Simulation summary

DFT (r2SCAN) predicts that CdI2-type nickel dioxide has a V/N of 10 Å³/atom.

DFT (r2SCAN) predicts that ZnSc₈Ti₉N₁₈ (space group P4/mmm) has a V/N of 10 Å³/atom.

DFT (PBEsol) gives In₁₁S₁₆ (space group R3̄m) a V/N of 23 Å³/atom.

DFT (r2SCAN) gives BeSi₅C₄N₂ (space group P4̄m2) a V/N of 10 Å³/atom.

DFT (r2SCAN) predicts that V₄CP₃ (space group P3̄m1) has a V/N of 12 Å³/atom.

HSE06+D3 gives beryllium hydride (space group Ibam) a V/N of 9 Å³/atom.

r²SCAN+D4 predicts that Ta₃Si₂N₆ (space group R3̄m) has a V/N of 11 Å³/atom.

DFT (r2SCAN) gives Sr₂C₁₂HF (space group P6̄m2) a V/N of 11 Å³/atom.

DFT (r2SCAN) predicts that PbBi₂ThSi₃O₁₂ (space group P2₁3) has a V/N of 15 Å³/atom.

DFT (r2SCAN) predicts that ordered Zr₀.₂₅Ti₀.₇₅O₂ (space group P4̄m2) (no spin) has a V/N of 12 Å³/atom.

r²SCANh gives ordered Bi₂Zr₀.₇₅Ti₁.₂₅O₇ (space group P1) a V/N of 14 Å³/atom.

DFT (r2SCAN) gives ordered CuGa₀.₅Al₀.₅Se₂ (space group P222₁) a V/N of 22 Å³/atom.